Calculated properties

Compound & Space group & Functional & Result \\
\hline
BeZnGe2Sb4 & I-4 & PET-OMAD, harmonic (on a structure that the potential relaxed and DFT didn't) & minimum optical mode frequency at Γ from a machine-learning force field (MLFF, imaginary modes negative) 62 cm^-1; ML-potential frequency of the top Gamma-point phonon excluding the LO shift 480 cm^-1; lowest phonon frequency at cell-doubling wavevectors from a machine-learning potential (negative if imaginary) 45 cm^-1; frequency of the most unstable phonon mode with a machine-learned interatomic potential (negative, or 0 if all modes are stable) 0 cm^-1; upper limit of the phonon spectrum predicted by an ML potential 480 cm^-1; average vibrational frequency calculated with a machine-learned force field 178 cm^-1 \\
LiPd3H2 & Cmmm & PBEsol & phonon-limited TCR at 300 K 0.51 % per K \\